First-principles data

Holes in AgCu2TaSe4 (space group P-42m) was studied in r²SCAN+SOC, where its S (900 K, doping 1e+18 cm⁻³) equals 709 μV/K, its S (900 K, doping 1e+19 cm⁻³) equals 512 μV/K, its S (900 K, doping 1e+20 cm⁻³) equals 317 μV/K and its S (900 K, doping 1e+21 cm⁻³) equals 148 μV/K.
Within r²SCAN+SOC, CB electrons in Ba3 Li4 Sb4 (space group Immm) (remark: The undoped crystal's own electrons and holes change the coefficient by 10 μV/K or more up to 10²⁰ per cm³ at 300 K, up to 10²⁰ at 600 K and up to 10²⁰ at 900 K, and the second set's often at heavier doping and lower temperature too. Those values, of which some even have their sign reversed, hang on the overlap, and on giving electrons and holes the same relaxation time. r2SCAN can close a real gap. HSE06 gives these bands a gap of 0.02 eV) is found to have a S (900 K, doping 1e+18 cm⁻³) of -3 μV/K, a S (900 K, doping 1e+19 cm⁻³) of -6 μV/K, a S (900 K, doping 1e+20 cm⁻³) of -28 μV/K and a S (900 K, doping 1e+21 cm⁻³) of -33 μV/K.
Within HSE06+SOC, hole-type charge carriers in As2 Cu9 S12 Sb1 (space group I-42m) is found to have a S (900 K, doping 1e+18 cm⁻³) of 71 μV/K, a S (900 K, doping 1e+19 cm⁻³) of 389 μV/K, a S (900 K, doping 1e+20 cm⁻³) of 312 μV/K and a S (900 K, doping 1e+21 cm⁻³) of 137 μV/K.
Within HSE06+SOC, electrons in stannite Cu2ZnSiS4 (space group I-42m) is found to have a S (900 K, doping 1e+18 cm⁻³) of -488 μV/K, a S (900 K, doping 1e+19 cm⁻³) of -297 μV/K and a S (900 K, doping 1e+20 cm⁻³) of -161 μV/K.
Within r²SCAN+SOC, CB electrons in Ba1 N3 W1 (space group C2/m) (remark: The undoped crystal's own electrons and holes change the coefficient by 10 μV/K or more up to 10¹⁸ per cm³ at 900 K, and the second set's often at heavier doping and lower temperature too. Those values hang on the gap, and on giving electrons and holes the same relaxation time. r2SCAN usually makes a gap too narrow. HSE06 gives these bands a gap of 2.02 eV) is found to have a S (900 K, doping 1e+18 cm⁻³) of -707 μV/K, a S (900 K, doping 1e+19 cm⁻³) of -578 μV/K, a S (900 K, doping 1e+20 cm⁻³) of -380 μV/K and a S (900 K, doping 1e+21 cm⁻³) of -182 μV/K.
Within HSE06+SOC, hole-type charge carriers in Ca1 Ge2 O7 Zr1 (space group C2) is found to have a S (900 K, doping 1e+18 cm⁻³) of 820 μV/K, a S (900 K, doping 1e+19 cm⁻³) of 622 μV/K, a S (900 K, doping 1e+20 cm⁻³) of 424 μV/K and a S (900 K, doping 1e+21 cm⁻³) of 228 μV/K.
Within HSE06+SOC, electrons in RbYS2 (space group R-3m) is found to have a S (900 K, doping 1e+18 cm⁻³) of -676 μV/K, a S (900 K, doping 1e+19 cm⁻³) of -478 μV/K, a S (900 K, doping 1e+20 cm⁻³) of -283 μV/K and a S (900 K, doping 1e+21 cm⁻³) of -114 μV/K.
CB electrons in Pb1 Sn3 Te4 (space group Cmmm) was studied in r²SCAN+SOC (remark: The undoped crystal's own electrons and holes change the coefficient by 10 μV/K or more up to 10¹⁹ per cm³ at 300 K, up to 10¹⁹ at 600 K and up to 10²⁰ at 900 K, and the second set's often at heavier doping and lower temperature too. Those values, of which some even have their sign reversed, hang on the gap, and on giving electrons and holes the same relaxation time. r2SCAN usually makes a gap too narrow. HSE06 gives these bands a gap of 0.05 eV), where its S (900 K, doping 1e+18 cm⁻³) equals 63 μV/K, its S (900 K, doping 1e+19 cm⁻³) equals 18 μV/K, its S (900 K, doping 1e+20 cm⁻³) equals -180 μV/K and its S (900 K, doping 1e+21 cm⁻³) equals -129 μV/K.
CB electrons in thortveitite-type yttrium disilicate was studied in HSE06+SOC, where its S (900 K, doping 1e+18 cm⁻³) equals -560 μV/K, its S (900 K, doping 1e+19 cm⁻³) equals -363 μV/K, its S (900 K, doping 1e+20 cm⁻³) equals -180 μV/K and its S (900 K, doping 1e+21 cm⁻³) equals -71 μV/K.
Within HSE06+SOC, electrons in BaSrZn2O2Te2 (space group P3m1) is found to have a S (900 K, doping 1e+18 cm⁻³) of -513 μV/K, a S (900 K, doping 1e+19 cm⁻³) of -326 μV/K, a S (900 K, doping 1e+20 cm⁻³) of -203 μV/K and a S (900 K, doping 1e+21 cm⁻³) of -109 μV/K.
Hole-type charge carriers in Ba3 In2 O11 Zn5 (space group F-43m) was studied in r²SCAN+SOC (remark: The holes are so heavy that they may hop rather than move in bands, which the calculation assumes), where its S (900 K, doping 1e+18 cm⁻³) equals 833 μV/K, its S (900 K, doping 1e+19 cm⁻³) equals 635 μV/K, its S (900 K, doping 1e+20 cm⁻³) equals 436 μV/K and its S (900 K, doping 1e+21 cm⁻³) equals 237 μV/K.
Within r²SCAN+SOC, CB electrons in Ge2 S6 Si1 (space group Ibam) is found to have a S (900 K, doping 1e+18 cm⁻³) of -699 μV/K, a S (900 K, doping 1e+19 cm⁻³) of -501 μV/K, a S (900 K, doping 1e+20 cm⁻³) of -304 μV/K and a S (900 K, doping 1e+21 cm⁻³) of -120 μV/K.
Hole-type charge carriers in Mg3 Si2 Sr1 (space group C2/m) was studied in HSE06+SOC, where its S (900 K, doping 1e+18 cm⁻³) equals 39 μV/K, its S (900 K, doping 1e+19 cm⁻³) equals 38 μV/K, its S (900 K, doping 1e+20 cm⁻³) equals 37 μV/K and its S (900 K, doping 1e+21 cm⁻³) equals 24 μV/K.
Electrons in Mo2SeS3 (space group P3m1) was studied in r²SCAN+SOC (remark: The undoped crystal's own electrons and holes change the coefficient by 10 μV/K or more up to 10¹⁹ per cm³ at 900 K, and the second set's often at heavier doping and lower temperature too. Those values hang on the gap, and on giving electrons and holes the same relaxation time. r2SCAN usually makes a gap too narrow. HSE06 gives these bands a gap of 1.16 eV), where its S (900 K, doping 1e+18 cm⁻³) equals -324 μV/K, its S (900 K, doping 1e+19 cm⁻³) equals -486 μV/K, its S (900 K, doping 1e+20 cm⁻³) equals -305 μV/K and its S (900 K, doping 1e+21 cm⁻³) equals -141 μV/K.
Hole-type charge carriers in C2 N4 Sr1 Zn1 (space group Cmcm) was studied in r²SCAN+SOC, where its S (900 K, doping 1e+18 cm⁻³) equals 746 μV/K, its S (900 K, doping 1e+19 cm⁻³) equals 548 μV/K, its S (900 K, doping 1e+20 cm⁻³) equals 351 μV/K and its S (900 K, doping 1e+21 cm⁻³) equals 165 μV/K.
CB electrons in antifluorite sodium telluride was studied in HSE06+SOC, where its S (900 K, doping 1e+18 cm⁻³) equals -450 μV/K, its S (900 K, doping 1e+19 cm⁻³) equals -257 μV/K and its S (900 K, doping 1e+20 cm⁻³) equals -98 μV/K.
CB electrons in bismuth titanate (space group Cc) was studied in r²SCAN+SOC, where its S (900 K, doping 1e+18 cm⁻³) equals -631 μV/K, its S (900 K, doping 1e+19 cm⁻³) equals -433 μV/K, its S (900 K, doping 1e+20 cm⁻³) equals -242 μV/K and its S (900 K, doping 1e+21 cm⁻³) equals -98 μV/K.
Within HSE06+SOC, hole-type charge carriers in Ca1 Sr3 Te4 (space group Cmmm) is found to have a S (900 K, doping 1e+18 cm⁻³) of 603 μV/K, a S (900 K, doping 1e+19 cm⁻³) of 405 μV/K, a S (900 K, doping 1e+20 cm⁻³) of 216 μV/K and a S (900 K, doping 1e+21 cm⁻³) of 74 μV/K.
Within r²SCAN+SOC, CB electrons in zinc hydroxyfluoride (space group Pnma) is found to have a S (900 K, doping 1e+18 cm⁻³) of -521 μV/K, a S (900 K, doping 1e+19 cm⁻³) of -325 μV/K and a S (900 K, doping 1e+20 cm⁻³) of -145 μV/K.
Within r²SCAN+SOC, CB electrons in yttrium niobate (space group P2/c) is found to have a S (900 K, doping 1e+18 cm⁻³) of -796 μV/K, a S (900 K, doping 1e+19 cm⁻³) of -598 μV/K, a S (900 K, doping 1e+20 cm⁻³) of -400 μV/K and a S (900 K, doping 1e+21 cm⁻³) of -207 μV/K.
Within r²SCAN+SOC, hole-type charge carriers in O4 Sn1 Zr1 (space group I4<sub>1</sub>/a) is found to have a S (900 K, doping 1e+18 cm⁻³) of 912 μV/K, a S (900 K, doping 1e+19 cm⁻³) of 713 μV/K, a S (900 K, doping 1e+20 cm⁻³) of 515 μV/K and a S (900 K, doping 1e+21 cm⁻³) of 318 μV/K.
Hole-type charge carriers in Ag1 Nb1 S3 (space group Cmcm) was studied in HSE06+SOC, where its S (900 K, doping 1e+18 cm⁻³) equals 64 μV/K, its S (900 K, doping 1e+19 cm⁻³) equals 171 μV/K, its S (900 K, doping 1e+20 cm⁻³) equals 180 μV/K and its S (900 K, doping 1e+21 cm⁻³) equals 77 μV/K.
Within r²SCAN+SOC, holes in tolovkite (IrSbS) (space group P213) is found to have a S (900 K, doping 1e+18 cm⁻³) of 718 μV/K, a S (900 K, doping 1e+19 cm⁻³) of 521 μV/K, a S (900 K, doping 1e+20 cm⁻³) of 325 μV/K and a S (900 K, doping 1e+21 cm⁻³) of 146 μV/K.
Within r²SCAN+SOC, hole-type charge carriers in N1 Sb1 Sr4 Te1 (space group Cmcm) (remark: The undoped crystal's own electrons and holes change the coefficient by 10 μV/K or more up to 10¹⁹ per cm³ at 900 K, and the second set's often at heavier doping and lower temperature too. Those values hang on the gap, and on giving electrons and holes the same relaxation time. r2SCAN usually makes a gap too narrow. HSE06 gives these bands a gap of 1.09 eV) is found to have a S (900 K, doping 1e+18 cm⁻³) of 195 μV/K, a S (900 K, doping 1e+19 cm⁻³) of 442 μV/K, a S (900 K, doping 1e+20 cm⁻³) of 264 μV/K and a S (900 K, doping 1e+21 cm⁻³) of 107 μV/K.